Au2In2C3 (R3m) / PBEsol / formation enthalpy 1.36 eV atom⁻¹
Mo3S5Se (P3m1) / PET-OMat-S (machine-learned potential) (remark: doubtful: it includes the strain energy of another functional's geometry) / formation enthalpy -0.84 eV atom⁻¹